We ran HSE on the (11-20) surface plane of trigonal Ga3NPSb (P3m1) (slab thickness = 5.6 Å) and found that its electron affinity is 4.18 eV.

When the (100) surface plane of monoclinic K5AuCl4 (C2/m) (slab thickness = 12.9 Å) is calculated with LDA, the electron affinity is 1.33 eV.